First-principles data

TASK on r2SCAN geometries run on Si3Ge (space group P-4m2) in which C replaces 2.08% of the Ge atoms (2.5×10²⁰ cm⁻³), ordered alloy, periodically repeated neutral dopants, lattice constants fixed at the undoped r2SCAN values, no SOC (remark: the same calculation in HSE06 missed its lab check) finished: calculated change in the band gap on doping (between the host-like band edges) = 0.006 eV